Computed values

A Cl atom (bonded to 3 W of the surface) of the adsorbed product of the step MoO2Cl2 → MoO2Cl* + Cl* on bare W(110) surface (coverage 0.88 per nm²) was studied in r2SCAN+rVV10 (remark: the product may have lower forms), where its closest Cl–W contact distance to the surface equals 2.47 angstrom, its longest Cl–W(surf) bond length equals 2.59 angstrom and its z coordinate relative to the highest non-hydrogen atom of the slab without adsorbate equals 1.9 angstrom.